Pd9Al2Te in P4/mmm | r2SCAN | Drude plasma frequency: 2.90 eV | root mean square (RMS) electron velocity on the Fermi surface: 2.67 ×10⁵ m/s | product of resistivity and mean free path: 18.6 ×10⁻¹⁶ Ω m² | lowest free-carrier plasma energy: 2.64 eV | highest plasma frequency ω_p in any direction: 3.02 eV | electrical resistivity times electron mean free path (ρ·λ) for transport along the best axis: 17.2 ×10⁻¹⁶ Ω m²
TiGeO3 in R-3 | r²SCAN+U+rVV10 | electron DOS effective mass: 7.8 m_e | N_C (300 K): 5.4e+20 cm⁻³ | energy separation between the two lowest conduction bands: 0.09 eV | hole effective mass: 0.60 m_e | density of states effective mass of holes: 0.60 m_e | effective DOS N_v (T = 300 K): 1.2e+19 cm⁻³
ThPa4O10 in R-3m, rhombohedral | r2SCAN | magnetization M: 0.0 Bohr magnetons per atom
Ag2Mg3F8 in C2/m, monoclinic | r2SCAN | Mg–F nearest-neighbor distance: 1.96 Å | Ag–F nearest-neighbor distance: 2.36 Å
Ga2CrSbO8 in Cmmm | r²SCAN+U | band gap pressure coefficient: 11.0 meV/GPa | calculated V(dE_g/dV): -2.39 eV | calculated dE_g^dir/d ln V: -3.21 eV | logarithmic volume derivative of the magnetic moment: 1.82 | B: 216 GPa
InGaMo2O8 in P-3m1 | r²SCAN+U | modulus of elasticity in shear: 24.2 GPa | Young's modulus: 61.6 GPa | Poisson's ratio: 0.27 | mass per unit volume: 4.19 g cm⁻³ | B: 35.1 GPa | A^U: 1.3
C16H20Cl2NiO10 in P-1, triclinic | r²SCAN+rVV10 shifted to the HSE06 gap | energy at which direct absorption first reaches 1 per micrometre: 4.79 eV | calculated onset–gap separation (E_onset − E_gap): 0.44 eV | energy at which direct absorption first reaches 10 per micrometre: 4.91 eV | direct absorption coefficient at 589 nm: 0.00 per μm | ideal PCE at 0.5 μm absorber thickness (direct transitions only): 0.0 %
Ca2CrAsO6 in P21/m | r²SCAN+U | O 2p orbital occupancy per atom: 5.1 | occupied O 2p band centre relative to the VBM: -3.29 eV
KEr(SeO4)2 in P-3, trigonal | r2SCAN | ⟨q_Bader⟩(K): 0.90 e | ⟨q_Bader⟩(Er): 2.33 e | ⟨q_Bader⟩(Se): 3.03 e | ⟨q_Bader⟩(O): -1.16 e
RbLiNpCl6 in P-31c, trigonal | r²SCAN+U | ΔH_f: -2.2 eV atom⁻¹
Pd2OF3 in Pm | r2SCAN | K_0: 92 GPa
Ca2LaRh in Cmcm, orthorhombic | r2SCAN | La 5d orbital occupancy per atom: 2.4 | occupied La 5d band centre relative to E_F: -1.69 eV | La 4f orbital occupancy per atom: 0.2 | occupied La 4f band centre relative to E_F: -2.17 eV | Rh 4d orbital occupancy per atom: 8.6 | occupied Rh 4d band centre relative to E_F: -2.45 eV